DFT results

crystal	space group	theory	result
triclinic V<sub>12</sub>NbIrTi<sub>4</sub>Sr<sub>6</sub>O<sub>48</sub>	P-1	r2SCAN	average volume per atom 14 Å³ per atom
tetragonal Co<sub>4</sub>La<sub>3</sub>Si<sub>4</sub>I	I-4m2	r2SCAN	weighted surface energy of the Wulff shape 0.67 J/m2; surface area fraction of the dominant form on the equilibrium crystal shape 61 %; Wulff shape flatness 3.55; elongation of the Wulff shape 1; particle sphericity from the Wulff construction 0.72; nanoparticle formation energy (size 5 nm) -0.648 eV atom⁻¹